First-principles data

We ran DD-PBE0 on HSE06 geometries on a Hg-for-Ga substitution (HgGa) in GaP (charge 0, spin 1/2, about Cs symmetry, nucleus: P with 4 Ga at 2.36 Å, 7.84 Å from the atom with the most spin, mean of 2 alike) (remark: probably depends on the cell's size; sensitive to the k-mesh; the isotropic part lacks core polarization) and found that its isotropic ³¹P hyperfine coupling constant is 6.19 MHz and its axial hyperfine parameter b of phosphorus-31 (with A∥ = a + 2b) is 8.92 MHz.